Ni5Au2 (C2/m), -1% biaxial strain in the (001) plane by PBE → electronic density of states near the Fermi level (within about 0.2 eV) 1.681 states/eV per atom, spin polarization near EF -77.29 %, largest single-site spin moment (m_max) 0.548 μ_B, strain energy 1.615 meV/atom, average in-plane stress (σxx + σyy)/2 (tensile > 0) -2.081 GPa
Ag₂PbSnTe₄ (I-4) by PBEsol → lattice parameter along the a axis 6.513 Å, unit cell dimension c 13.42 Å, calculated density 6.136 g/cm^3, average nearest-neighbor distance 2.803 Å, shortest Te nearest-neighbour distance 2.749 Å, longest Te–neighbour distance in the first coordination sphere 3.104 Å
BaFeO3 (P63/mmc), +6.75% shear strain between [1-100] and [11-20] by PBEsol → theoretical Eg 0.0 eV
FeCo₂Pt (Pmm2), +2.4% strain along [010], no Poisson relaxation by LDA → magnetic moment 1.5 μB per atom
SnO₂ (P3₂21) by PBE → low-frequency dielectric constant 8 [expt.: SnO2 (cassiterite, P42/mnm): static permittivity = 14 (natural mineral grains)]
MoSTe (R3m) by r2SCAN+rVV10 → theoretical Eg 0.6 eV
GeSnS2Se2, sheet by r²SCAN → lattice parameter along the a axis 3.639 Å, lattice constant b 6.299 Å, average nearest-neighbor distance 2.502 Å, separation of the outermost nuclei along the surface normal 3.106 Å, shortest S nearest-neighbour distance 2.416 Å, longest S–neighbour distance in the first coordination sphere 2.569 Å
Zn2SnSiO6 (R3), +1.2% biaxial strain in the (0001) plane by PET-MAD-S 1.6 (machine-learned potential) → strain energy 4.111 meV/atom, average in-plane stress (σxx + σyy)/2 (tensile > 0) 5.365 GPa
LiC (Immm), -1.5% biaxial strain parallel to (100) by GW (G₀W₀@PBEsol) → theoretical Eg 5.4 eV
tetragonal WSi2 (I4/mmm) by optB88-vdW → electronic density of states near the Fermi level (within about 0.2 eV) 0.091 states/eV per atom
HfZrCrN₃ (Imm2), external pressure of 4 GPa by SevenNet-l3i5 (machine-learned potential) → average volume per atom 11 Å³ per atom
NiSbTe4 (P2/m), +0.8% biaxial strain in the (010) plane by PBE+D3(BJ) → theoretical Eg 0.0 eV